Simulation summary

Q: What does DFT-r2SCAN give for Pd2Al3 (P-3m1) (D513 structure, in tension along [10-10], other stresses relaxed)?
A: The E (small strain) is 190 GPa.

Q: What does r2SCAN+rVV10 give for HfS2 (P-3m1) (1T polytype, in tension along [0001], other stresses relaxed)?
A: The E (small strain) is 37 GPa.

Task: estimate the DFT-r2SCAN result for tetragonal NbAl₃ (I4/mmm, no. 139) (D0₂₂, uniaxial tension along [001], other stresses relaxed).
Answer: E (small strain) 279 GPa

Q: What does DFT-r2SCAN give for cubic Ru (Fm-3m, no. 225) (compression ∥ [111], all other σ_ij = 0)?
A: The E (small strain) is 610 GPa.